At the r2SCAN level, the 119Sn Mössbauer spectrum of LaY₂PdPt₂Sn₃ (space group Amm2) shows a mean isomer shift δ with respect to CaSnO₃ or SnO₂ of 1.76 mm/s.